{"compound": "Ti2ZnSn", "space_group": "Pmmm", "method": "PBE", "density of states N(E) averaged over approximately EF ± 0.2 eV [states/eV per atom]": 0.759, "average Fermi velocity [10⁵ m/s]": 3.246, "isotropic shear modulus μ (Hill approximation) [GPa]": 57.30, "Hill Young's modulus EH [GPa]": 145.7, "VRH Poisson's ratio": 0.272, "longitudinal wave speed cL in a polycrystal [km s⁻¹]": 5.255}